Relaxed structures from a DFT study of Ru(tmm) adsorbed on Al/Ru-terminated RuAl(110)

They can include metastable forms and reference structures, such as a clean host or a free molecule. Learned potentials proposed many of the starting structures, and made any amorphous part.

A slab (Al32C4H6Ru33), relaxed in rev-vdW-DF2 with the first 32 atoms held:
75
Lattice="10.3674 0 0 -3.4558 9.7744 0 0 0 22.5" pbc="T T F"
Ru 0.864 1.222 6
Al 3.456 1.222 6
Ru 6.048 1.222 6
Al 8.639 1.222 6
Al 0 3.665 6
Ru 2.592 3.665 6
Al 5.184 3.665 6
Ru 7.776 3.665 6
Ru -0.864 6.109 6
Al 1.728 6.109 6
Ru 4.32 6.109 6
Al 6.912 6.109 6
Al -1.728 8.553 6
Ru 0.864 8.553 6
Al 3.456 8.553 6
Ru 6.048 8.553 6
Al 0 0 8.116
Ru 2.592 0 8.116
Al 5.184 0 8.116
Ru 7.776 0 8.116
Ru -0.864 2.444 8.116
Al 1.728 2.444 8.116
Ru 4.32 2.444 8.116
Al 6.912 2.444 8.116
Al -1.728 4.887 8.116
Ru 0.864 4.887 8.116
Al 3.456 4.887 8.116
Ru 6.048 4.887 8.116
Ru -2.592 7.331 8.116
Al 0 7.331 8.116
Ru 2.592 7.331 8.116
Al 5.184 7.331 8.116
Al -1.69 8.598 10.146
Ru 0.848 1.24 10.192
Al 3.449 1.226 10.227
Ru 6.056 1.212 10.216
Al 5.164 3.639 10.159
Al -0.005 3.669 10.225
Ru 2.58 3.671 10.203
Ru 7.774 3.676 10.235
Ru -0.889 6.109 10.24
Al 1.718 6.114 10.228
Ru 4.319 6.102 10.238
Al 6.898 6.098 10.194
Ru 0.879 8.548 10.198
Al 3.46 8.559 10.244
Al 8.617 1.204 10.252
Ru 6.069 8.543 10.251
Al 10.354 0.028 12.295
Al 5.115 0.081 12.289
Ru -0.851 2.434 12.309
Al 1.755 2.416 12.348
Al 6.925 2.428 12.324
Ru 4.332 2.519 12.299
Ru 6.018 4.825 12.337
Ru 0.864 4.86 12.305
Al 3.407 4.949 12.34
Al 0.038 7.313 12.329
Ru -2.519 7.382 12.299
Al 5.113 7.374 12.288
Ru -0.896 9.741 12.301
Al -1.713 4.856 12.404
Ru 2.566 7.414 12.391
Ru 7.746 0.013 12.655
Ru 6.602 6.441 14.018
C 3.112 8.651 14.239
H 2.787 7.54 14.321
C 4.499 8.886 14.626
H 2.37 9.28 14.748
C 8.283 0.502 14.754
H 9.3 0.772 15.052
H 7.517 1.19 15.125
C 5.42 7.774 15.053
H 6.262 8.203 15.643
H 4.861 7.061 15.698

A slab (Al32C4H6Ru33), relaxed in rev-vdW-DF2 with the first 32 atoms held:
75
Lattice="10.3674 0 0 -3.4558 9.7744 0 0 0 22.5" pbc="T T F"
Ru 0.864 1.222 6
Al 3.456 1.222 6
Ru 6.048 1.222 6
Al 8.639 1.222 6
Al 0 3.665 6
Ru 2.592 3.665 6
Al 5.184 3.665 6
Ru 7.776 3.665 6
Ru -0.864 6.109 6
Al 1.728 6.109 6
Ru 4.32 6.109 6
Al 6.912 6.109 6
Al -1.728 8.553 6
Ru 0.864 8.553 6
Al 3.456 8.553 6
Ru 6.048 8.553 6
Al 0 0 8.116
Ru 2.592 0 8.116
Al 5.184 0 8.116
Ru 7.776 0 8.116
Ru -0.864 2.444 8.116
Al 1.728 2.444 8.116
Ru 4.32 2.444 8.116
Al 6.912 2.444 8.116
Al -1.728 4.887 8.116
Ru 0.864 4.887 8.116
Al 3.456 4.887 8.116
Ru 6.048 4.887 8.116
Ru -2.592 7.331 8.116
Al 0 7.331 8.116
Ru 2.592 7.331 8.116
Al 5.184 7.331 8.116
Al 1.763 6.158 10.143
Ru 6.032 1.232 10.213
Al 8.617 1.199 10.161
Al -0.006 3.642 10.187
Al 5.171 3.652 10.239
Ru 7.784 3.677 10.239
Ru -0.852 6.081 10.241
Ru 4.345 6.103 10.2
Al 6.919 6.115 10.201
Al -1.735 8.528 10.184
Ru 6.048 8.546 10.202
Ru 0.849 8.569 10.213
Al 3.456 8.553 10.224
Ru 0.863 1.211 10.265
Al 3.465 1.232 10.27
Ru 2.571 3.677 10.26
Ru 7.806 0.043 12.296
Al 1.826 2.369 12.329
Ru 9.461 2.405 12.335
Al 6.898 2.47 12.346
Ru 0.897 4.946 12.283
Al 3.509 4.889 12.315
Ru 6.065 4.941 12.297
Ru -2.597 7.346 12.29
Al -0.014 7.321 12.334
Ru 2.569 7.297 12.298
Al 5.153 7.366 12.348
Al 6.918 9.747 12.335
Al 1.789 9.751 12.296
Al 8.621 4.898 12.405
Ru -0.819 9.72 12.407
Ru 4.369 2.45 12.518
Ru 0.423 3.492 14.023
C 2.963 0.544 14.452
C 3.277 1.985 14.548
C 4.631 2.422 14.703
H 1.993 0.279 14.901
H 0.303 9.68 14.861
H 5.374 1.679 15.003
C 2.14 2.879 14.975
H 4.809 3.416 15.121
H 2.512 3.882 15.271
H 1.621 2.408 15.846

A slab (Al32C4H6Ru33), relaxed in rev-vdW-DF2 with the first 32 atoms held:
75
Lattice="10.3674 0 0 -3.4558 9.7744 0 0 0 22.5" pbc="T T F"
Ru 0.864 1.222 6
Al 3.456 1.222 6
Ru 6.048 1.222 6
Al 8.639 1.222 6
Al 0 3.665 6
Ru 2.592 3.665 6
Al 5.184 3.665 6
Ru 7.776 3.665 6
Ru -0.864 6.109 6
Al 1.728 6.109 6
Ru 4.32 6.109 6
Al 6.912 6.109 6
Al -1.728 8.553 6
Ru 0.864 8.553 6
Al 3.456 8.553 6
Ru 6.048 8.553 6
Al 0 0 8.116
Ru 2.592 0 8.116
Al 5.184 0 8.116
Ru 7.776 0 8.116
Ru -0.864 2.444 8.116
Al 1.728 2.444 8.116
Ru 4.32 2.444 8.116
Al 6.912 2.444 8.116
Al -1.728 4.887 8.116
Ru 0.864 4.887 8.116
Al 3.456 4.887 8.116
Ru 6.048 4.887 8.116
Ru -2.592 7.331 8.116
Al 0 7.331 8.116
Ru 2.592 7.331 8.116
Al 5.184 7.331 8.116
Al 3.461 1.241 10.199
Ru 6.038 1.212 10.23
Al 8.648 1.241 10.238
Al -0.021 3.624 10.237
Ru 2.59 3.668 10.234
Al 5.195 3.681 10.163
Ru 7.78 3.665 10.226
Ru -0.839 6.09 10.204
Al 1.747 6.131 10.213
Ru 4.328 6.114 10.2
Al 6.922 6.113 10.229
Al -1.747 8.5 10.159
Ru 0.858 8.577 10.231
Al 3.454 8.55 10.214
Ru 6.028 8.554 10.196
Ru 0.883 1.196 10.259
Al 6.904 2.435 12.311
Al 1.617 2.553 12.296
Al 3.39 4.936 12.324
Ru 5.975 4.859 12.292
Al 8.554 4.885 12.343
Ru 0.793 4.966 12.259
Ru -2.548 7.346 12.306
Al 5.236 7.32 12.343
Al 0.03 7.363 12.349
Ru 2.627 7.367 12.315
Ru -0.888 9.735 12.317
Al 6.892 9.747 12.277
Ru 4.296 9.764 12.306
Al 5.188 0.019 12.402
Ru 4.336 2.5 12.354
Ru 9.486 2.455 12.609
Ru 2.967 1.485 14.045
C 9.643 0.998 14.356
H 10.316 0.136 14.512
C -0.102 2.276 14.627
C -0.998 3.398 14.644
H 8.64 0.801 14.759
H -0.57 4.379 14.878
C 1.352 2.359 15.028
H 8.356 3.259 15.033
H 1.636 3.409 15.224
H 1.484 1.786 15.98

A slab (Al32C4H6Ru33), relaxed in rev-vdW-DF2 with the first 32 atoms held:
75
Lattice="10.3674 0 0 -3.4558 9.7744 0 0 0 22.5" pbc="T T F"
Ru 0.864 1.222 6
Al 3.456 1.222 6
Ru 6.048 1.222 6
Al 8.639 1.222 6
Al 0 3.665 6
Ru 2.592 3.665 6
Al 5.184 3.665 6
Ru 7.776 3.665 6
Ru -0.864 6.109 6
Al 1.728 6.109 6
Ru 4.32 6.109 6
Al 6.912 6.109 6
Al -1.728 8.553 6
Ru 0.864 8.553 6
Al 3.456 8.553 6
Ru 6.048 8.553 6
Al 0 0 8.116
Ru 2.592 0 8.116
Al 5.184 0 8.116
Ru 7.776 0 8.116
Ru -0.864 2.444 8.116
Al 1.728 2.444 8.116
Ru 4.32 2.444 8.116
Al 6.912 2.444 8.116
Al -1.728 4.887 8.116
Ru 0.864 4.887 8.116
Al 3.456 4.887 8.116
Ru 6.048 4.887 8.116
Ru -2.592 7.331 8.116
Al 0 7.331 8.116
Ru 2.592 7.331 8.116
Al 5.184 7.331 8.116
Al 8.604 1.172 10.143
Al 3.448 1.215 10.201
Ru 6.022 1.228 10.2
Ru 0.852 1.25 10.24
Al 0.006 3.69 10.187
Ru 2.583 3.653 10.239
Al 5.196 3.679 10.239
Al 1.749 6.13 10.161
Ru 4.334 6.099 10.213
Ru 6.062 8.536 10.212
Al -1.722 8.577 10.184
Ru 0.863 8.559 10.202
Al 3.455 8.553 10.225
Ru 7.796 3.653 10.261
Ru -0.865 6.12 10.265
Al 6.902 6.099 10.271
Al 0.014 0.009 12.333
Ru 7.799 0.035 12.298
Ru 4.301 2.389 12.296
Al 6.857 2.441 12.315
Ru 9.471 2.385 12.283
Ru 0.905 4.924 12.337
Al 3.469 4.859 12.345
Al 8.541 4.962 12.329
Ru 2.562 7.287 12.296
Al -0.007 7.358 12.335
Al 5.123 7.354 12.294
Al 1.759 9.738 12.348
Ru -0.86 9.758 12.29
Al 1.746 2.432 12.405
Ru 7.73 7.385 12.411
Ru 5.998 4.881 12.518
Ru -0.429 3.838 14.025
C 7.08 5.339 14.548
C 7.397 6.78 14.453
C 5.725 4.905 14.702
H -1.999 7.04 14.903
H 6.603 7.42 14.863
C 8.216 4.443 14.975
H 4.984 5.652 15.001
H 5.544 3.912 15.121
H 7.845 3.437 15.263
H -1.639 4.91 15.851
